Neutral oxygen in an interstitial position in RbCa<sub>2</sub>Cl<sub>5</sub> [Immm] (32-atom cell, chemical potentials of the pure elements) was studied in r²SCAN+D4 (remark: doubtful: it includes the strain energy of another functional's geometry), where its E<sub>form</sub> equals 0.77 eV.
The (10-11) face of SrAg<sub>2</sub>Te<sub>2</sub> [P-3m1] (10.6 Å slab) was studied in PBEsol, where its IP equals 4.34 eV.
Br substituting for Te in V2Te [P4/nmm] (1 in 8) was studied in LDA, where its N(E) within ~0.4 eV of E<sub>F</sub> equals 0.861 states/eV per atom.
Mn2FePtNi4 [Cmmm] was studied in WC, where its N(E) within ~0.4 eV of E<sub>F</sub> equals 0.864 states/eV per atom, its spin polarization near the Fermi level equals -19.20 % and its highest spin magnetic moment among all atomic sites equals 3.538 Bohr magnetons.
Within r2SCAN, a neutral vacancy on the nitrogen sublattice (site 1 of 3) in In<sub>2</sub>GaN<sub>3</sub> [P-4m2] (48-site supercell) is found to have an average displacement of first-nearest-neighbor atoms away from the defect site of -0.012 Å and a maximum host-atom displacement of 0.141 Å.
A neutral vacancy on the mercury sublattice (site 1 of 2) in Cd<sub>5</sub>Hg<sub>2</sub>Se<sub>7</sub> [P1] (28-site supercell) was studied in r2SCAN, where its average displacement of first-nearest-neighbor atoms away from the defect site equals -0.203 Å and its maximum host-atom displacement equals 0.249 Å.
Within optB88-vdW, rock-salt PbSe [Fm-3m] is found to have a calculated electronic band gap of 0.40 eV. When PbSe (Fm-3m) is measured, the band gap is 0.28 eV (direct).
Within PBEsol, the (111) surface of Y6Al2C [Fm-3m] (16.6 Å film) is found to have a calculated electronic band gap of 0.00 eV.
Within r2SCAN, a copper dopant on an iron site in ScFeSi [P4/nmm] (site fraction 1/8) is found to have a N(E) within ~0.4 eV of E<sub>F</sub> of 0.681 states/eV per atom.
Within HSE06, the (110) face of Ta<sub>5</sub>W<sub>4</sub>Al [P4/mmm] (4.6 Å slab) is found to have a work function φ of 4.85 eV.
An arsenic dopant on a silicon site (site 4 of 11) in Si<sub>11</sub>C [P3m1] (2.27% As-doped) was studied in r2SCAN, where its unit-cell parameter a equals 3.727 Å, its c equals 18.53 Å, its average bond length at the dopant site (4 nearest neighbors) equals 2.396 Å and its ΔV<sub>atom</sub>/V<sub>atom</sub> equals 0.325 %.
A neutral titanium-on-tantalum antisite defect (3-fold site) in Ti<sub>3</sub>Ta<sub>3</sub>C<sub>4</sub>Si<sub>2</sub> [P-3m1] (48-site supercell) was studied in r²SCAN+rVV10, where its N(E) within ~0.4 eV of E<sub>F</sub> equals 0.315 states/eV per atom.
Within BEEF-vdW, Hf<sub>3</sub>ZrO [Pm-3m] is found to have a N(E) within ~0.4 eV of E<sub>F</sub> of 0.771 states/eV per atom.
Within MACE-MPA-0 (machine-learned potential), the (11-20) face of WRuNiSi<sub>3</sub> [R3m] (3.9 Å slab) is found to have a surface energy per unit area of 1.61 J/m^2.
Sn substituting for Al (5-fold site) in Ca2Pt4Al3Si [P-4m2] (1 in 12) was studied in SevenNet-0 (machine-learned potential), where its ΔE<sub>sub</sub> equals 0.56 eV.
ZrNbPd12Sb2 [I4/mmm] was studied in HSE06, where its volume equals 15.8 Å^3/atom.
Within r2SCAN, the (11-20) face of CaSn<sub>2</sub> [R-3m] (4.4 Å slab) is found to have a surface energy per unit area of 0.69 J/m^2.
A molybdenum dopant on a lanthanum site in La<sub>2</sub>Cu<sub>2</sub>O<sub>5</sub> [Pbam] (site fraction 1/8) was studied in r2SCAN (remark: doubtful), where its ΔE<sub>sub</sub> equals 4.47 eV.
Ag2MnCr2S6 [C2/m] was studied in r2SCAN, where its unit-cell parameter a equals 6.039 Å, its unit-cell parameter b equals 10.42 Å, its c equals 7.251 Å, its calculated density equals 4.173 g/cm^3, its average nearest-neighbor distance equals 2.362 Å and its interaxial angle β in the conventional cell equals 98.45 deg.
Within PBEsol, the (101) face of Fe<sub>5</sub>Al<sub>4</sub>Si [P4/mmm] (5.5 Å slab) is found to have a surface energy per unit area of 2.59 J/m^2.
Within MS1, Sn substituting for Nb in KNaLaNbO5 [P4/nmm] (1 in 4) is found to have a calculated width of the largest electronic gap close to E<sub>F</sub> of 4.001 eV and a calculated E<sub>gap</sub> (HOMO-LUMO) of 0.000 eV.
A (110)-oriented slab of Sr<sub>4</sub>Ca<sub>3</sub> (t<sub>film</sub> ≈ 10 Å, surface ∥ parent {110}_cubic, outermost Ca → Sc) was studied in PBEsol, where its N(E) within ~0.2 eV of E<sub>F</sub> equals 2.260 states/eV per atom.
Within PBEsol+DMFT, KRhS2 [C2/m] is found to have a calculated electronic band gap of 1.55 eV.
As substituting for O (5-fold site) in BaAl2O4 [P6322] (3.12% As) was studied in r²SCAN+D4, where its net spin magnetization integrated over the cell equals 1 Bohr magnetons and its highest spin magnetic moment among all atomic sites equals 0.438 Bohr magnetons.
Within HSE06, the (101) face of Sc<sub>5</sub>PtAu<sub>4</sub> [P4/mmm] (13.2 Å slab) (remark: doubtful: it includes the strain energy of another functional's geometry) is found to have a surface energy per unit area of 1.49 J/m^2.
A tin dopant on a thallium site in NaMoTl<sub>2</sub>F<sub>6</sub> [Fm-3m] (site fraction 1/8) was studied in PBEsol, where its unit-cell parameter a equals 8.607 Å and its ΔV<sub>atom</sub>/V<sub>atom</sub> equals 0.784 %.
A zinc dopant on a palladium site (next to 2 Cu, 3 In and 7 Pd) in Pd<sub>4</sub>CuIn [C2/m] (site fraction 1/24) was studied in PBEsol, where its N(E) within ~0.4 eV of E<sub>F</sub> equals 0.492 states/eV per atom.
LaPdCuSn<sub>2</sub> [P2<sub>1</sub>/m] was studied in PBEsol, where its ΔE<sub>f</sub> equals -0.68 eV per atom.
Within SCAN+rVV10, a neutral zinc-on-tantalum antisite defect in TaMn<sub>4</sub>Zn [F-43m] (24-atom cell, chemical potentials of the pure elements) (remark: doubtful: it includes the strain energy of another functional's geometry) is found to have an E<sub>form</sub> of 1.93 eV.
Within OFR2, the (11-20) face of RbNbCl<sub>6</sub> [R-3m] (14.4 Å slab) is found to have an IP of 7.29 eV.
Within optPBE-vdW, PbTe3 [P4/nmm] is found to have a volume of 34.7 Å^3/atom.
Within PBEsol, a neutral bismuth-on-gold antisite defect (site 2 of 2) in AuBiO<sub>2</sub> [C2/m] (32-site supercell) (remark: doubtful) is found to have a net spin magnetization integrated over the cell of 0.122 Bohr magnetons.